Calculated properties

[r2SCAN+rVV10] Ir(111) with one fcc-bound O atom per four top-layer Ir atoms (2×2 periodicity), O atom (bonded to Ru) of intact adsorbed RuO4, areal coverage of 0.98 per square nanometer (remark: a bond of the surface opens): internuclear distance of the oxygen-ruthenium bond = 1.67 Å, z coordinate relative to the highest non-hydrogen atom of the slab without adsorbate = 3.2 Å
[r2SCAN+rVV10] Ru(0001), with a quarter layer of O in hcp hollows (2×2), O atom (bonded to Ru) of intact adsorbed RuO4, coverage 0.99 per nm² (remark: partly dissociated, with a bond stretched by over 18%; at best metastable, as a reacted form is lower): internuclear distance of the oxygen-ruthenium bond = 1.65 Å, z coordinate relative to the highest non-hydrogen atom of the slab without adsorbate = 3.1 Å
[r2SCAN+rVV10] α-cristobalite SiO₂(101) slab terminated by 2.4 Me3SiO and 2.4 OH groups per nm² of surface, O atom (in O4Ru; bonded to Ru, and to C of the surface) of reacted RuO4 (turned into CH3O4Ru (with CH3 from the slab, on Si)), areal coverage of 0.61 per square nanometer (remark: one of several forms of this termination; other products may be lower): internuclear distance of the oxygen-ruthenium bond = 1.87 Å, O–C(surf) bond length = 1.42 Å, z coordinate relative to the highest non-hydrogen atom of the slab without adsorbate = -1.4 Å
[r2SCAN+rVV10] H-terminated Si(111) (one H per top-layer Si atom), O atom (bonded to Ru, and to Si of the surface; one of 2 alike) of intact adsorbed RuO4, areal coverage of 0.87 per square nanometer (remark: at best metastable, as a reacted form is lower; a bond of the surface opens): internuclear distance of the oxygen-ruthenium bond = 1.89 Å, O–Si(surf) bond length = 1.71 Å, z coordinate relative to the highest non-hydrogen atom of the slab without adsorbate = 1.8 Å
[r2SCAN+rVV10] clean C54-TiSi₂(001), O atom (bonded to Ru, and to Si and Ti of the surface; one of 2 alike) of intact adsorbed RuO4, areal coverage of 0.64 per square nanometer (remark: the thin slab distorts; the surface is metastable, as it has a lower form; partly dissociated, with a bond stretched by over 18%; at best metastable, as a reacted form is lower; a bond of the surface opens): internuclear distance of the oxygen-ruthenium bond = 2.11 Å, O–Si(surf) bond length = 1.66 Å, O–Ti(surf) bond length = 2.16 Å, z coordinate relative to the highest non-hydrogen atom of the slab without adsorbate = 1.6 Å
[r2SCAN+rVV10] bare (100) face of TiN, O atom (bonded to Ru, and to Ti of the surface; one of 4 alike) of intact adsorbed RuO4, areal coverage of 0.86 per square nanometer (remark: partly dissociated, with a bond stretched by over 18%): internuclear distance of the oxygen-ruthenium bond = 2.05 Å, O–Ti(surf) bond length = 1.73 Å, z coordinate relative to the highest non-hydrogen atom of the slab without adsorbate = 2.0 Å
[r2SCAN+rVV10] amorphous Si3N4 with 4.3 NH2 and 4.3 NH per nm², O atom (bonded to Ru, and to N of the surface) of intact adsorbed RuO4, coverage 0.86 per nm² (remark: one small patch, and a learned potential made the glass; the surface is metastable, as it has a lower form; a bond of the surface opens): internuclear distance of the oxygen-ruthenium bond = 1.91 Å, O–N(surf) bond length = 1.42 Å, z coordinate relative to the highest non-hydrogen atom of the slab without adsorbate = -0.3 Å